Formula & Space group & System & Functional & Remark & Result \\
\hline
GeSi9C2 & Pm & -1% uniaxial strain along [100] & PBE+D3 & - & mean density of states in a window of roughly ±0.4 eV centred on E_F 0.083 states/eV per atom \\
NbWMo₂S₈ & P3m1, no. 156 & - & r2SCAN+rVV10 & doubtful & mean density of states in a window of roughly ±0.4 eV centred on E_F 0.180 states/eV per atom \\
Nb3WO8 & C2/m & -2.25% biaxial strain in the (001) plane, other dimensions held & DFT-r2SCAN & - & mean density of states in a window of roughly ±0.4 eV centred on E_F 0.397 states/eV per atom; E_strain 20.75 meV/atom; average of the two in-plane principal stresses (tension taken as positive) -12.43 GPa \\
ReCoP & Pnma & +3.38% shear strain between [010] and [100] & DFT-PBE & - & mean density of states in a window of roughly ±0.4 eV centred on E_F 0.804 states/eV per atom; E_strain 3.958 meV/atom; shear stress σ_s 3.242 GPa \\
Li₈WO₆ & R-3, no. 148 & ε_biax = +3% in the (0001) plane, all other strains zero & DFT-r2SCAN & doubtful & mean density of states in a window of roughly ±0.4 eV centred on E_F 0.446 states/eV per atom \\
WTeSO₉ & P3m1, no. 156 & - & DFT-PBE & doubtful & mean density of states in a window of roughly ±0.4 eV centred on E_F 0.113 states/eV per atom \\
NbMoSe₃Te & P3m1, no. 156 & - & DFT (LDA) & - & mean density of states in a window of roughly ±0.4 eV centred on E_F 0.442 states/eV per atom; largest single-site spin moment (m_max) 0.001 Bohr magnetons \\
orthorhombic Ni₂Ge & - & (001) biaxial strain, ε = -1.5% & DFT-PBEsol & - & mean density of states in a window of roughly ±0.4 eV centred on E_F 0.490 states/eV per atom; E_strain 4.564 meV/atom; average of the two in-plane principal stresses (tension taken as positive) -4.036 GPa \\